Simulation summary

crystal  symmetry  theory  result  measured
orthorhombic perovskite lanthanum gallium oxide  -  Boltzmann equation in r2SCAN  share of the lattice thermal conductivity that is tunnelling between modes at 600 K by the Boltzmann equation in r2SCAN 29.00 %; ratio of the best direction's lattice thermal conductivity to the worst's at 600 K by the Boltzmann equation in r2SCAN 1.29; lattice thermal conductivity in its worst direction at 600 K by the Boltzmann equation in r2SCAN 2.25 W/(m K); mean width of the phonons, as a share of their frequency, at 600 K by the Boltzmann equation in r2SCAN 6.80 %; mean lattice thermal conductivity in r2SCAN at 600 K 2.6 W/(m K)  -
BaTa2O6  P4/mmm  DFT-HSE06  computed band gap 3.66 eV  BaTa2O6 (orthorhombic): band gap 4.1 eV
Li4CoH4  I4/m  DFT-r2SCAN  largest atomic moment 1.06 μB; magnetisation 0.16 T; size of the spin polarisation at Fermi level 100 %; lead of parallel spins over the best other order 43 meV per magnetic atom  -
CaSc3O5 (calcium scandium oxide)  Cmcm, #63  r2SCAN, for the best-conducting or the mean polarisation  photon energy at which transitions between bands give an ε2 of 1 for the best-conducting or the mean polarisation 0.30 eV; energy of the lowest plasmon for the best-conducting or the mean polarisation 2.03 eV  -